DFT results

Task: estimate the LAK result for tetragonal YRu2Si2 [I4/mmm] (remark: not checked against measurements).
Answer: product of bulk resistivity and electron mean free path for current along a, with constant mean free path 15.7 ×10⁻¹⁶ Ω m², c-axis ρ₀λ figure of merit in the constant-mean-free-path approximation 9.88 ×10⁻¹⁶ Ω m² and direction-averaged ρ₀λ product (constant mean free path approximation) 13.1 ×10⁻¹⁶ Ω m²

Task: estimate the ωB97M-V//r2SCAN+rVV10 result for the reaction [CH3O3S]* + Ru(tmm)(CO)3 → [CH3O3S]Ru(tmm)(CO)2* + CO (Ru(tmm)(CO)3 = tricarbonyl(trimethylenemethane)ruthenium) at a full inhibitor layer of methanesulfonic acid (bound by MeSO3H + OH* → CH3SO3* + H2O; 0.7 per nm²) on methylated amorphous SiO2 (a model of SiOCH), with 2.8 Si-CH3 and 1.4 OH per nm² (1.45 nm² cell) (remark: not checked against measurements; one patch of a glass that a learned potential made; the slab may have a lower form).
Answer: reaction energy to the adsorbed products, relative to the separated reactants 0.86 eV and ΔE_r for non-interacting reactants going to non-interacting products 0.93 eV

Task: estimate the HSE06 on r2SCAN geometries result for an O atom (bonded to 2 In and 2 Zn; 4.00 Å from the defect) at an O vacancy (charge +2; the missing O was bonded to 1 Ga and 3 Zn; nearest metals Zn at 2.2 Å, Ga at 2.5 Å, Zn at 2.6 Å, Zn at 2.7 Å and Zn at 3.4 Å) in a-InGaZnO (In:Ga:Zn = 1:3:6) (remark: such values missed their lab check; a learned potential made the glass).
Answer: C_Q (e²qQ/h) of ¹⁷O -2.52 MHz

Q: What does r2SCAN + T-matrix and Boltzmann transport give for a Cl atom occupying a P lattice site (Cl_P) in c-BP (N_defect = 1e20 cm^-3, charge state +2, free-carrier scattering omitted) (remark: this method missed its lab check on dopants that give free carriers)?
A: The κ_lat at room temperature with the defects modeled as pure mass disorder is 457 W/(m K) and the lattice thermal conductivity at room temperature with defect scattering from force-constant changes only is 175 W/(m K).

Task: estimate the PBEsol result for Ni diffusion along the Σ5(210)[001] STGB in fcc Cu (remark: the same calculation in r2SCAN missed its lab check).
Answer: energy barrier for migration along [1-20] of the pair formed by Ni on a Cu site and a Cu vacancy 0.49 eV, barrier to nickel migration by an interstitial or interstitialcy mechanism along [001] 0.68 eV and barrier to nickel migration by an interstitial or interstitialcy mechanism along [1-20] 1.00 eV

Q: What does ωB97M-V//PBE0-D3(BJ) give for the gas-phase reaction YCp3(py) → YCp3 + pyridine (py: pyridine) (remark: not checked against measurements)?
A: The BDE_298 is 75.0 kJ mol⁻¹, the G(products) − G(reactants) at 298 K and 1 bar is 28 kJ mol⁻¹, the G(products) − G(reactants) at 500 K and 1 bar is -6 kJ mol⁻¹ and the G(products) − G(reactants) at 700 K and 1 bar is -39 kJ mol⁻¹.

Task: estimate the PBE0-D3(BJ)//ωB97X-D3(BJ) result for the polar dissociation of an isolated SeHI molecule to SeI⁺ and H⁻ by electron impact (remark: not checked against measurements).
Answer: thermochemical threshold E_th(0 K) 10.99 eV

Q: What does r²SCAN give for interstitial Cl in Al3Sc [Pm-3m] (most stable site, Cl next to 4 Al and 2 Sc, host Al displaced off the lattice sites)?
A: The Bader charge on Cl is -1.35 e and the Bader atomic volume of chlorine is 19.7 Å^3.

Task: estimate the HSE06 on r2SCAN geometries result for an O atom (bonded to 1 In and 1 Ga; to 1 In and 2 Ga without the defect; 2.62 Å from the defect) at an O vacancy (charge +2; the missing O was bonded to 2 In and 1 Ga; nearest metals In at 2.6 Å, In at 2.6 Å, Zn at 2.8 Å, In at 2.9 Å and Ga at 3.1 Å) in a-InGaZnO4 obtained at a quenching rate of 270 K ps⁻¹ (remark: such values missed their lab check; a learned potential made the glass).
Answer: C_Q (e²qQ/h) of ¹⁷O 4.92 MHz

Task: estimate the ωB97M-V//PBE0-D3(BJ) result for gaseous Ta(OH) (remark: spin-orbit coupling is treated only roughly).
Answer: electronic ground-state spin multiplicity 3

Q: What does PBEsol on HSE06 geometries give for a missing N atom (V_N) in GaN (charge +2, spin 1/2, about C3v symmetry, nucleus: N with 4 Ga at 1.89 to 1.98 Å, 1.89 Å from the atom with the most spin, mean of 6 alike) (remark: this charge is never the stable one)?
A: The ¹⁴N isotropic hyperfine coupling constant is 3.70 MHz, the ¹⁴N anisotropic hyperfine constant b (A∥ = a + 2b) is 1.23 MHz, the ¹⁴N nuclear quadrupole coupling constant is 0.58 MHz and the Voronoi spin population of the atom is 0.025 electrons.

Q: What does HSE06-D3(BJ)//r2SCAN+rVV10 give for the reaction [C2H5O]* + Hf(OtBu)4 → OtBu* + [C2H5O]Hf(OtBu)3 (Hf(OtBu)4 = tetrakis(tert-butoxo)hafnium) at a full inhibitor layer of ethanol (bound by EtOH + OH* → C2H5O* + H2O; 5.9 per nm²) on amorphous HfO2 with 6.7 OH/nm² (supercell area of 1.19 nm²) (remark: not checked against measurements; in the adsorbed product the ligand only bridges to the surface; one patch of a glass that a learned potential made)?
A: The reaction energy to the adsorbed products, relative to the separated reactants is 1.75 eV.

Q: What does binary-encounter-Bethe (BEB) theory on Hartree-Fock orbitals with an ωB97M-V threshold give for gaseous NiCl2(AsH3) (name: (arsine)dichloronickel) (remark: not checked against measurements; its ionization threshold is unsure; Hartree-Fock's electronic state may differ from DFT's)?
A: The ionization rate constant K_iz for Maxwellian electrons at T_e = 2 eV is 2.7e-16 m³/s, the ionization rate constant K_iz for Maxwellian electrons at T_e = 3 eV is 2.5e-15 m³/s, the ionization rate constant K_iz for Maxwellian electrons at T_e = 5 eV is 1.8e-14 m³/s and the ionization rate constant K_iz for Maxwellian electrons at T_e = 10 eV is 9.5e-14 m³/s.

Q: What does DD-PBE0 on HSE06 geometries give for a vacancy of Si in zinc-blende SiGe [F-43m] (an ordered alloy, charge -3, spin 1/2, about C2v symmetry, nucleus: Si with 4 Ge at 2.41 to 2.47 Å, 2.47 Å from the atom with the most spin, mean of 2 alike)?
A: The Voronoi spin population of the atom is 0.064 electrons.

Q: What does rev-vdW-DF2 give for Ni(111) (FM state) with Sn on one Ni site 2.0 Å deep (remark: this method missed its lab check on pure metals)?
A: The substitution energy (Sn taken from solid α-Sn, Ni returned to ferromagnetic solid Ni) is -0.06 eV and the energy of the impurity at this site relative to the same kind of site 4.0 Å deep (negative means more stable here) is -0.04 eV.

Task: estimate the PBEsol ΔSCF on r2SCAN+rVV10 geometries result for a surface O atom (bonded to 2 Ir, and to B of the adsorbate; 0.3 Å above the adsorbate-free surface's top heavy atom) beside intact adsorbed BF3 on Ir(111) with a quarter monolayer of O adsorbed at fcc hollows in a (2×2) pattern (adsorbed at an areal density of 0.98/nm²) (remark: its lab check passed, but had no case like this; a bond of the surface opens).
Answer: E_B(O 1s) (E_F = 0, calibrated to one experimental line) 530.21 eV